| compound | case | method | remark | isotropic ¹¹⁹Sn hyperfine coupling constant A_iso [MHz] | A_dip(¹¹⁹Sn) (A∥ = A_iso + 2A_dip) [MHz] |
|---|---|---|---|---|---|
| rutile tin(IV) oxide | Al–Sb complex (AlSn–SbSn), charge +1, spin 1/2, about C1 symmetry, nucleus: Sn with 6 O at 2.06 to 2.10 Å, 4.85 Å from the atom with the most spin | PBEsol on HSE06 geometries | the isotropic part lacks core polarization | 20.9 | -0.40 |